Calculated properties

Crystal	Method	Shear modulus [GPa]	Young's modulus [GPa]
orthorhombic CaNbO<sub>3</sub>	DFT-PBEsol	79	207